Simulation summary

Within MACE-MPA-0 (machine-learned potential), Ag5Cu2Au (Pm) is found to have a cell volume per atom of 17 A^3/atom.

Fe2In3 (P-3m1) was studied in HSE06, where its cell volume per atom equals 20 A^3/atom.

CH3F2NOS (P-1) (-1% equibiaxial strain in (100)) was studied in HSE06+D3, where its cell volume per atom equals 11 A^3/atom.

ordered TiS0.5Se1.5 (P2/m) was studied in rVV10, where its cell volume per atom equals 22 A^3/atom.

Within HSE12s, Li2CdSiTe4 (I-42m) is found to have a cell volume per atom of 30 A^3/atom.

LaScRu2O6 (R3) was studied in SevenNet-0 (machine-learned potential) (remark: doubtful: it relaxed to a cell whose proportions differ from the given one's by over 8%), where its cell volume per atom equals 12 A^3/atom.

Within rev-vdW-DF2, TiPt2Se5Te (Cm) is found to have a cell volume per atom of 23 A^3/atom.

Within HSE06, ordered Ba0.5Sr0.5WO4 (I-4) is found to have a cell volume per atom of 16 A^3/atom.

EuZnSbF (P4/nmm) was studied in PBEsol, where its cell volume per atom equals 20 A^3/atom.

Within PET-OMAD-S (machine-learned potential), ordered In0.5Al0.25Ga0.25Se (P1) (+0.8% equibiaxial strain in (010)) is found to have a cell volume per atom of 26 A^3/atom.

Ge4STe3 (R3m) (-0.5% biaxial strain in the (0001) plane) was studied in r2SCAN, where its cell volume per atom equals 26 A^3/atom.

Fr2AsOF5 (I4mm) (under 6 GPa pressure) was studied in PET-MAD-S 1.6 (machine-learned potential), where its cell volume per atom equals 18 A^3/atom.